{"formula": "HfSiO4 with a crystalline Ni3Ir metal gate", "xc": "r2SCAN with HSE06 band edges", "remark": "a learned potential made the glass; doubtful", "hole barrier [eV]": 3.512}
{"formula": "HfO2 with a RhRu metal gate", "xc": "r2SCAN with HSE06 band edges", "remark": "a learned potential made the glass; doubtful", "hole barrier [eV]": 3.362}
{"formula": "Al2O3 with a largely disordered HfPt metal gate, with 4.5 O/nm² at the interface", "xc": "r2SCAN with HSE06 band edges", "remark": "a learned potential made the glass; doubtful", "hole barrier [eV]": 4.315}
{"formula": "SiO2 with a HfNi metal gate", "xc": "r2SCAN with HSE06 band edges", "remark": "a learned potential made the glass; doubtful", "hole barrier [eV]": 5.475}
{"formula": "Sr0.6Si0.4O1.4 on GaN", "xc": "r2SCAN with hybrid band edges", "remark": "a learned potential made the glass", "hole barrier [eV]": 0.771}
{"formula": "BTmO3 on GaN", "xc": "r2SCAN with hybrid band edges", "remark": "a learned potential made the glass; 4f levels left out", "hole barrier [eV]": 1.196}
{"formula": "HfO2 with a NiTi metal gate", "xc": "r2SCAN with HSE06 band edges", "remark": "a learned potential made the glass; doubtful", "hole barrier [eV]": 4.251}
{"formula": "Al2O3 with a GaRe metal gate", "xc": "r2SCAN with HSE06 band edges", "remark": "a learned potential made the glass; doubtful", "hole barrier [eV]": 4.30}